Relaxed structures from a DFT study of interstitial Zn at the Ga core of the perfect 60° dislocation in GaAs (F-43m)

They can include metastable forms and reference structures, such as a clean host or a free molecule. Learned potentials proposed many of the starting structures, and made any amorphous part.

The defect in the dipole's cell (As288Ga288Zn, charge -2), relaxed in r2SCAN:
577
Lattice="18.9511 -19.7375 -0.8986 22.6495 19.7375 0.508 0 0 16.0337" pbc="T T T"
As 24.761 -0.434 -0.182
Ga 26.983 0.479 -0.172
As 23.005 -3.712 0.023
Ga 18.33 -2.885 0.006
Ga 25.309 -2.863 0.034
Ga 23.173 -6.173 0.146
As 16.095 -3.761 0.089
As 20.649 -16.857 0.198
Ga 16.101 -16.05 0.249
Ga 23.026 -16.023 0.2
As 23.189 -13.555 0.233
As 25.607 -10.267 0.233
Ga 20.919 -9.457 0.222
As 20.866 -6.997 0.166
As 27.961 -6.902 0.214
Ga 16.26 -6.203 0.224
As 30.353 -3.382 0.198
As 16.268 -13.593 0.317
Ga 25.553 -12.758 0.252
Ga 18.568 -12.749 0.259
As 18.617 -10.292 0.264
Ga 27.954 -9.419 0.274
Ga 30.303 -5.941 0.278
Ga 14.058 -9.496 0.382
As 14.006 -7.071 0.388
Ga 11.647 -3.027 0.414
As 11.142 -0.651 0.385
As 11.775 -10.307 0.508
Ga 32.948 -2.66 0.459
As 33.535 -0.258 0.546
Ga 9.473 -6.377 0.619
As 40.454 -0.438 0.633
Ga 35.917 0.413 0.62
As 7.161 -7.056 0.725
As 9.473 -3.993 0.741
As 36.449 2.849 0.808
Ga 5.178 -2.856 0.871
Ga 1.214 0.442 1.031
Ga 32.116 3.934 0.99
Ga 34.425 7.019 0.951
As 5.726 -0.44 1.065
Ga 8.146 0.331 1.063
As 8.826 2.746 1.137
As 32.112 6.332 1.063
Ga 29.811 10.27 1.168
As 29.869 3.12 1.263
Ga 11.357 3.456 1.27
As 11.315 6.009 1.255
Ga 13.65 6.934 1.334
Ga 27.551 7.09 1.287
As 13.656 9.455 1.278
As 27.512 9.508 1.283
Ga 16.004 10.278 1.347
As 16.068 12.762 1.338
Ga 25.333 13.591 1.345
As 18.403 6.148 1.421
As 25.304 6.187 1.386
Ga 20.711 6.978 1.424
As 20.67 9.44 1.383
Ga 22.975 10.277 1.362
As 23.031 12.735 1.377
Ga 18.429 13.56 1.385
As 18.634 16.02 1.432
As 25.512 16.043 1.413
Ga 21.006 16.864 1.448
As 16.248 2.834 1.478
As 23.196 2.86 1.549
Ga 18.553 3.683 1.515
Ga 25.437 3.737 1.464
As 14.442 -0.547 1.552
Ga 16.668 0.384 1.684
Ga 30.268 0.725 1.702
As 21.338 -0.445 1.783
Ga 23.591 0.418 1.788
As 28.151 -0.348 1.907
As 19.511 -3.723 2.033
Ga 21.787 -2.885 2
As 26.589 -3.659 2.079
Ga 14.929 -2.935 2.075
Ga 28.924 -2.728 2.123
As 17.197 -16.886 2.239
Ga 19.529 -16.027 2.21
Ga 22.033 -12.736 2.238
As 22.087 -10.271 2.229
Ga 24.417 -9.452 2.227
As 17.413 -7.023 2.228
As 24.38 -6.98 2.167
Ga 19.69 -6.178 2.163
Ga 26.706 -6.13 2.193
As 19.704 -13.568 2.256
Ga 15.161 -12.751 2.335
As 29.118 -10.307 2.297
Ga 17.471 -9.472 2.274
As 31.478 -6.87 2.306
As 15.189 -10.312 2.37
Ga 12.866 -6.277 2.41
Ga 33.862 -6.11 2.435
As 12.749 -3.863 2.398
Ga 10.631 -9.537 2.536
As 34.035 -3.634 2.467
Ga 36.467 -2.858 2.542
As 10.61 -7.135 2.595
As 37.004 -0.433 2.621
Ga 39.372 0.414 2.644
Ga 32.514 0.667 2.61
Ga 6.076 -6.212 2.754
As 6.164 -3.779 2.85
Ga 8.466 -3.098 2.788
Ga 35.424 3.749 2.834
As 35.523 6.182 2.932
As 2.299 -0.412 3.024
As 33.138 3.03 2.962
As 9.056 -0.73 3.091
Ga 4.668 0.439 3.064
As 5.212 2.869 3.099
Ga 7.656 3.625 3.135
Ga 30.982 7.094 3.096
As 7.761 6.118 3.162
Ga 10.139 6.902 3.237
As 30.958 9.502 3.15
As 12.666 2.706 3.314
Ga 28.754 3.896 3.272
As 28.698 6.31 3.273
Ga 12.488 10.338 3.26
Ga 26.392 10.307 3.304
As 26.425 12.744 3.335
Ga 13.146 0.234 3.434
Ga 14.985 3.638 3.436
As 14.875 6.125 3.363
As 21.878 6.157 3.437
Ga 17.205 6.964 3.408
Ga 24.16 7.002 3.392
As 17.18 9.439 3.359
As 24.11 9.454 3.363
Ga 19.51 10.26 3.383
As 19.577 12.724 3.385
Ga 21.905 13.562 3.388
As 22.112 16.019 3.44
Ga 24.443 16.894 3.428
As 19.759 2.855 3.549
As 26.577 2.917 3.487
Ga 22.036 3.7 3.536
As 17.886 -0.449 3.739
Ga 20.145 0.407 3.746
As 24.773 -0.431 3.848
Ga 26.99 0.499 3.836
As 23.006 -3.711 4.035
Ga 18.329 -2.885 4.016
Ga 25.313 -2.864 4.043
As 16.095 -3.762 4.098
As 20.653 -16.856 4.203
Ga 23.028 -16.023 4.207
As 23.19 -13.556 4.241
As 25.606 -10.27 4.241
Ga 20.919 -9.457 4.231
As 20.866 -6.997 4.175
As 27.958 -6.91 4.22
Ga 16.26 -6.204 4.233
Ga 23.173 -6.173 4.156
As 30.338 -3.418 4.19
Ga 16.107 -16.049 4.258
As 16.266 -13.592 4.326
Ga 25.553 -12.76 4.26
Ga 18.568 -12.749 4.267
As 18.615 -10.292 4.273
Ga 27.953 -9.426 4.283
Ga 30.303 -5.966 4.279
Ga 14.059 -9.497 4.391
As 14.006 -7.072 4.397
Ga 11.647 -3.028 4.423
As 11.141 -0.653 4.394
As 11.777 -10.308 4.517
Ga 32.904 -2.724 4.46
Ga 9.473 -6.379 4.628
As 40.479 -0.443 4.624
As 33.522 -0.308 4.595
Ga 35.931 0.427 4.63
As 7.16 -7.058 4.734
As 9.472 -3.994 4.75
As 36.447 2.858 4.824
Ga 5.178 -2.854 4.877
Ga 1.231 0.443 5.031
Ga 32.13 3.932 5.011
Ga 34.431 7.019 4.961
As 5.724 -0.438 5.072
Ga 8.144 0.331 5.071
As 8.825 2.746 5.145
As 32.121 6.331 5.072
Ga 29.811 10.268 5.178
As 29.883 3.124 5.263
Ga 11.356 3.456 5.278
As 11.314 6.008 5.263
Ga 13.649 6.931 5.342
Ga 27.562 7.062 5.3
As 13.656 9.451 5.285
As 27.518 9.488 5.293
As 16.073 12.749 5.339
Ga 25.331 13.597 5.348
As 18.401 6.148 5.429
As 25.306 6.186 5.398
Ga 20.709 6.979 5.432
As 20.668 9.44 5.391
Ga 16.006 10.268 5.352
Ga 22.972 10.279 5.37
As 23.03 12.737 5.385
Ga 18.433 13.552 5.39
As 18.646 16.012 5.432
As 25.511 16.047 5.418
As 16.247 2.834 5.487
Ga 18.551 3.683 5.525
Ga 25.448 3.739 5.484
Ga 21.016 16.861 5.452
As 14.441 -0.547 5.562
As 23.206 2.86 5.561
Ga 16.667 0.384 5.694
As 21.34 -0.443 5.797
As 28.275 -0.353 5.845
Ga 23.593 0.418 5.805
As 19.512 -3.721 6.042
Ga 21.788 -2.884 6.01
As 26.605 -3.649 6.087
Ga 14.929 -2.935 6.084
Ga 28.961 -2.76 6.14
Ga 30.298 0.88 6.054
As 17.208 -16.883 6.245
Ga 19.538 -16.024 6.216
Ga 22.036 -12.733 6.245
As 22.09 -10.268 6.237
Ga 24.42 -9.448 6.235
As 17.413 -7.022 6.237
As 24.386 -6.974 6.175
Ga 19.69 -6.176 6.172
Ga 26.715 -6.125 6.201
As 19.708 -13.565 6.263
Ga 15.167 -12.746 6.347
As 29.117 -10.31 6.306
Ga 17.473 -9.469 6.283
As 31.477 -6.879 6.313
As 15.191 -10.309 6.38
Ga 12.866 -6.278 6.419
Ga 33.865 -6.134 6.433
As 12.749 -3.863 6.407
Ga 10.632 -9.538 6.546
As 34.046 -3.663 6.454
Ga 36.481 -2.87 6.54
As 10.61 -7.136 6.604
As 37.059 -0.447 6.595
Ga 39.412 0.414 6.629
Ga 32.625 0.687 6.669
Ga 6.074 -6.207 6.76
Ga 8.465 -3.096 6.796
As 6.163 -3.775 6.857
Ga 35.44 3.764 6.858
As 35.528 6.192 6.947
As 2.298 -0.412 7.034
As 33.153 3.059 6.995
As 9.055 -0.728 7.099
Ga 4.667 0.439 7.074
As 5.211 2.868 7.108
Ga 7.655 3.624 7.144
Ga 30.988 7.09 7.108
As 7.76 6.117 7.171
Ga 10.138 6.899 7.246
As 30.959 9.498 7.158
As 12.665 2.707 7.323
Ga 28.796 3.863 7.339
As 28.712 6.285 7.29
Ga 12.487 10.332 7.269
Ga 26.387 10.318 7.298
As 26.423 12.752 7.336
Ga 13.144 0.235 7.442
Ga 14.984 3.639 7.445
As 14.874 6.126 7.372
As 21.876 6.158 7.445
Ga 17.205 6.963 7.417
Ga 24.157 7.005 7.4
As 17.181 9.437 7.369
As 24.109 9.457 7.369
Ga 19.51 10.26 7.392
As 19.578 12.723 7.394
Ga 21.906 13.562 7.397
As 22.114 16.02 7.45
Ga 24.445 16.894 7.438
As 26.605 2.903 7.491
Ga 22.039 3.701 7.544
As 19.761 2.857 7.558
As 17.886 -0.448 7.748
As 24.829 -0.427 7.836
Ga 20.145 0.409 7.756
Ga 27.07 0.484 7.816
As 23.014 -3.706 8.041
Ga 18.33 -2.883 8.025
As 16.096 -3.761 8.107
Ga 25.323 -2.865 8.054
As 20.652 -16.856 8.214
Ga 23.028 -16.023 8.216
As 23.19 -13.555 8.249
Ga 20.922 -9.454 8.239
As 20.87 -6.993 8.183
As 27.96 -6.908 8.23
Ga 16.26 -6.203 8.241
Ga 23.177 -6.169 8.164
As 30.355 -3.421 8.21
Ga 16.122 -16.046 8.267
As 16.274 -13.589 8.335
Ga 25.553 -12.759 8.269
Ga 18.574 -12.746 8.276
As 18.619 -10.29 8.281
As 25.607 -10.269 8.25
Ga 27.954 -9.425 8.291
Ga 30.308 -5.969 8.29
Ga 14.058 -9.497 8.4
As 14.006 -7.071 8.406
Ga 11.646 -3.026 8.431
As 11.14 -0.651 8.403
As 11.776 -10.309 8.527
Ga 32.937 -2.766 8.453
As 33.699 -0.393 8.523
Ga 9.473 -6.375 8.635
As 40.474 -0.439 8.636
Ga 36.045 0.417 8.614
As 7.16 -7.051 8.739
As 9.472 -3.991 8.758
As 36.47 2.859 8.835
Ga 5.177 -2.855 8.887
Ga 1.228 0.443 9.041
Ga 34.425 7.016 8.977
As 5.722 -0.438 9.083
Ga 8.143 0.331 9.081
Ga 32.095 3.921 9.053
As 32.115 6.324 9.087
As 8.825 2.746 9.155
Ga 29.81 10.277 9.181
Ga 11.355 3.456 9.287
As 11.313 6.008 9.272
Ga 27.549 7.097 9.282
As 13.655 9.452 9.297
As 27.511 9.514 9.284
As 16.072 12.747 9.348
As 29.881 3.046 9.353
As 18.401 6.151 9.439
As 25.309 6.183 9.397
Ga 13.649 6.932 9.352
Ga 20.709 6.98 9.441
As 20.668 9.441 9.4
Ga 16.006 10.267 9.362
Ga 22.973 10.28 9.379
As 23.03 12.737 9.395
Ga 18.431 13.551 9.398
Ga 25.332 13.594 9.357
As 18.645 16.013 9.442
As 25.511 16.046 9.429
As 16.247 2.836 9.494
Ga 18.551 3.686 9.532
Ga 25.463 3.731 9.489
Ga 21.016 16.864 9.461
As 14.439 -0.545 9.569
As 23.215 2.861 9.563
Ga 16.665 0.386 9.701
As 21.363 -0.438 9.794
Ga 23.625 0.42 9.797
As 28.296 -0.363 9.856
As 19.517 -3.717 10.05
Ga 21.794 -2.88 10.017
As 26.602 -3.656 10.098
Ga 14.93 -2.932 10.092
Ga 28.952 -2.755 10.147
Ga 19.537 -16.025 10.228
As 22.09 -10.269 10.246
Ga 24.419 -9.449 10.244
As 17.416 -7.019 10.245
As 24.384 -6.977 10.183
Ga 19.694 -6.173 10.18
Ga 26.711 -6.128 10.212
As 17.208 -16.884 10.26
As 19.709 -13.566 10.273
Ga 22.036 -12.734 10.255
As 29.117 -10.308 10.316
Ga 17.476 -9.467 10.291
As 31.477 -6.874 10.328
Ga 30.351 0.787 10.3
Ga 15.17 -12.745 10.356
As 15.194 -10.307 10.388
Ga 12.868 -6.272 10.427
Ga 33.866 -6.133 10.445
As 12.75 -3.859 10.415
As 34.048 -3.666 10.474
Ga 36.481 -2.868 10.55
Ga 32.72 0.622 10.484
Ga 10.636 -9.527 10.553
As 10.613 -7.127 10.612
As 37.064 -0.448 10.63
Ga 39.412 0.413 10.652
Ga 6.075 -6.209 10.769
Ga 8.465 -3.096 10.805
As 6.163 -3.776 10.867
Ga 35.44 3.76 10.869
As 2.293 -0.412 11.046
As 33.169 3.018 10.989
As 35.534 6.19 10.954
As 9.054 -0.728 11.108
Ga 4.663 0.439 11.084
As 5.21 2.868 11.118
Ga 30.98 7.117 11.108
Ga 7.655 3.625 11.153
As 7.76 6.117 11.18
As 30.962 9.521 11.163
As 12.665 2.708 11.331
Ga 28.782 3.988 11.304
As 28.683 6.381 11.282
Ga 10.138 6.901 11.255
Ga 12.486 10.336 11.28
Ga 26.389 10.312 11.31
As 26.424 12.748 11.346
As 14.875 6.127 11.382
Ga 17.205 6.967 11.427
Ga 24.162 7.001 11.403
As 17.179 9.442 11.381
As 24.11 9.453 11.376
Ga 19.51 10.262 11.401
As 19.576 12.726 11.405
Ga 21.904 13.564 11.406
Ga 24.442 16.894 11.447
Ga 13.144 0.236 11.451
As 26.624 2.927 11.498
Ga 14.984 3.64 11.453
Ga 22.04 3.7 11.545
As 21.879 6.158 11.45
As 22.11 16.022 11.46
As 19.762 2.857 11.561
As 17.89 -0.447 11.749
Ga 20.15 0.409 11.752
Ga 27.056 0.494 11.782
As 24.817 -0.417 11.855
As 23.016 -3.703 12.05
Ga 18.331 -2.882 12.031
As 16.096 -3.758 12.114
Ga 25.324 -2.854 12.061
As 20.652 -16.857 12.225
Ga 23.027 -16.023 12.226
Ga 20.922 -9.453 12.248
As 20.871 -6.992 12.192
As 27.961 -6.904 12.239
Ga 16.262 -6.2 12.249
Ga 23.178 -6.166 12.172
As 30.355 -3.399 12.216
Ga 16.108 -16.049 12.279
As 16.272 -13.592 12.344
As 23.19 -13.555 12.259
Ga 25.553 -12.758 12.278
Ga 18.571 -12.747 12.285
As 18.619 -10.29 12.29
As 25.608 -10.267 12.259
Ga 27.954 -9.421 12.301
Ga 30.305 -5.949 12.302
Ga 14.062 -9.491 12.408
As 14.009 -7.067 12.413
Ga 11.647 -3.025 12.44
As 11.14 -0.65 12.412
As 11.781 -10.299 12.533
Ga 32.946 -2.714 12.459
As 33.62 -0.341 12.515
Ga 9.474 -6.375 12.644
Ga 35.977 0.408 12.63
As 40.467 -0.439 12.66
As 7.161 -7.052 12.75
As 9.473 -3.991 12.767
Ga 30.351 0.855 12.837
As 36.458 2.85 12.848
Ga 5.176 -2.855 12.896
Ga 32.126 3.951 13.036
Ga 34.432 7.029 12.98
As 5.72 -0.438 13.092
Ga 8.142 0.331 13.09
Ga 1.222 0.442 13.057
As 32.121 6.35 13.077
As 8.825 2.746 13.163
Ga 29.811 10.276 13.194
As 29.855 3.216 13.307
Ga 11.356 3.457 13.296
As 11.314 6.009 13.281
Ga 27.543 7.101 13.312
As 13.655 9.456 13.307
As 27.51 9.518 13.307
As 18.403 6.15 13.446
As 25.305 6.181 13.408
Ga 13.649 6.934 13.361
Ga 20.711 6.979 13.447
As 20.669 9.441 13.408
Ga 16.004 10.275 13.375
Ga 22.975 10.279 13.386
As 23.03 12.737 13.403
As 16.068 12.758 13.367
Ga 18.429 13.556 13.41
Ga 25.332 13.593 13.367
As 25.51 16.045 13.438
As 16.248 2.835 13.502
Ga 18.553 3.684 13.538
Ga 25.451 3.728 13.485
As 18.639 16.017 13.457
Ga 21.01 16.864 13.473
As 14.443 -0.546 13.576
As 23.204 2.863 13.569
Ga 16.67 0.385 13.707
As 21.34 -0.443 13.799
Ga 23.593 0.422 13.8
As 28.277 -0.306 13.93
Ga 21.788 -2.883 14.023
As 19.512 -3.72 14.057
As 26.609 -3.634 14.107
Ga 14.93 -2.934 14.1
Ga 19.533 -16.026 14.236
As 24.389 -6.969 14.192
Ga 19.692 -6.175 14.188
Ga 26.717 -6.113 14.22
Ga 28.958 -2.723 14.158
As 17.203 -16.886 14.268
As 19.708 -13.566 14.281
Ga 22.035 -12.733 14.263
As 22.091 -10.267 14.254
As 29.119 -10.305 14.324
Ga 17.475 -9.468 14.299
Ga 24.421 -9.445 14.252
As 17.415 -7.02 14.253
As 31.476 -6.862 14.337
Ga 15.167 -12.743 14.362
As 15.193 -10.306 14.396
Ga 12.867 -6.275 14.435
As 12.749 -3.861 14.423
Ga 33.861 -6.104 14.462
As 34.033 -3.629 14.494
Zn 32.713 0.702 14.462
Ga 10.632 -9.534 14.561
As 10.611 -7.133 14.621
Ga 36.468 -2.857 14.563
As 37.02 -0.437 14.65
Ga 39.379 0.413 14.667
Ga 6.075 -6.209 14.779
Ga 8.466 -3.096 14.813
As 6.164 -3.777 14.875
Ga 35.409 3.764 14.87
As 33.138 3.037 14.991
As 35.531 6.194 14.959
As 9.056 -0.729 15.116
As 2.292 -0.413 15.058
Ga 4.663 0.438 15.094
As 5.21 2.867 15.127
Ga 30.981 7.095 15.116
Ga 7.655 3.625 15.161
As 7.761 6.118 15.188
As 30.959 9.503 15.173
Ga 30.421 0.396 15.298
As 12.667 2.707 15.339
Ga 28.748 3.927 15.334
As 28.687 6.336 15.3
Ga 10.139 6.902 15.263
Ga 12.487 10.344 15.288
Ga 26.387 10.317 15.326
As 14.876 6.126 15.389
Ga 17.207 6.966 15.435
Ga 24.16 7.001 15.413
As 17.18 9.442 15.389
As 24.11 9.454 15.386
Ga 19.511 10.262 15.41
As 19.576 12.727 15.414
As 26.424 12.751 15.358
Ga 21.905 13.563 15.415
Ga 13.147 0.235 15.458
As 26.582 2.91 15.51
Ga 14.986 3.639 15.461
As 21.877 6.158 15.461
As 22.108 16.021 15.47
Ga 24.441 16.892 15.457
As 19.759 2.855 15.571
Ga 22.035 3.7 15.555
As 17.888 -0.449 15.761
Ga 20.147 0.407 15.765
